Computed values

HISS predicts that the (v_O–La_Hf) defect complex in baddeleyite-type HfO₂ (on O bonded to 3 Hf at 2.08 Å on average, magnetization 0 μB per cell at charge +1 and 1 μB per cell at charge 0) (remark: such barriers missed their lab check, and real ones can be far lower) has a classical activation energy for electron capture at charge +1, from the CC diagram of 0.09 eV and a Marcus electron-capture barrier, q = +1 of 0.08 eV.